Formula	Space group	System	Method	Remark	Result	expt.
L12 Ni3Au	-	-	r²SCAN	-	volume 12 Å³ per atom	-
rhombohedral barium titanate	#160	under 10 GPa	r²SCAN	doubtful: two programs disagree under PBEsol	shortest distance from Ti to its first shell of neighbours 1.966 Å	-
TiSnO4	I-4m2	-	PET-OMat-S+D3(BJ) (machine-learned potential)	-	mean lattice thermal conductivity at 300 K 6.601 W/(m K); lattice thermal conductivity across the c axis at 300 K 8.360 W/(m K); lattice thermal conductivity along the c axis at 300 K 3.083 W/(m K); mean lattice thermal conductivity at 300 K with a single isotope of each element 6.625 W/(m K)	-
InVF3	#221	(111)-plane biaxial strain: -3%	HSE	-	highest zone-centre vibration of the computed cell 502.6 cm⁻¹; largest spin moment on one atom 2.434 μB; energy relative to the unstrained cell 7.614 meV/atom; mean in-plane stress, positive in tension -2.768 GPa	-
GaCsTe2	#15	-	DD-r2SCANH	-	theoretical smallest direct gap 3.055 eV	-
ZnMg3S4	#166	-	GGA-PBEsol	without LO-TO splitting	highest zone-center phonon 387 cm⁻¹	-
Zr2N2O	#12	-	r²SCAN	-	theoretical band gap 2.6 eV	-
ZnCd3STe3	#160	(11-20)-plane biaxial strain: -3%	HSE	-	theoretical smallest direct gap 1.145 eV; energy relative to the unstrained cell 13.88 meV/atom; mean in-plane stress, positive in tension -2.379 GPa	-
pyrite-type NiS2	Pa-3	-	GGA-PBEsol	-	bulk modulus 125 GPa	bulk modulus 109 GPa (vaesite, linear P-V fit to 4 GPa, static compression)
SnGe	#24	-	GGA-PBEsol	without LO-TO splitting	highest zone-center phonon 243 cm⁻¹	-
InAlGa4Ni6	#139	-	HSE	-	formation energy -0.4 eV per atom	-
CuTi5	#65	-	HSE	-	density of states within about 0.2 eV of the Fermi level 0.790 states/eV per atom; shear modulus (Hill average) 51.32 GPa; Young's modulus (Hill average) 134.9 GPa; Poisson's ratio (Hill average) 0.314; longitudinal speed of sound in a polycrystal 6.065 km/s; transverse speed of sound in a polycrystal 3.157 km/s	-
n = 3 Ruddlesden–Popper Ti3Sr4O10	-	(001)-plane biaxial strain: +0.5%	r²SCAN	-	strain normal to the (001) plane -0.325 %	-
MgCd5	P-62m	-	r²SCAN	-	phonon-limited resistivity at 300 K 13 μΩ cm	-
Ti2TaN3	#157	-	PBEsol+DMFT	-	largest lasting moment of a d shell in the paramagnet 0.121 μB; largest instantaneous moment of a d shell 1.461 μB; mass enhancement of the quasiparticles 1.108	-
Pd2LaEuSb2	#164	-	HSE	-	bulk modulus 69 GPa	-